Computed values

Compound & Space group & Case & Theory & Calculated band gap E$_g$ [eV] \\
\hline
(100) Cs$_2$IrFCl$_5$ surface & I4mm, No. 107 & 14.2 Å slab & HSE03 & 0.91 \\
MgCdHg$_3$O$_5$ & Cm, No. 8 & - & HSE06 & 0.00 \\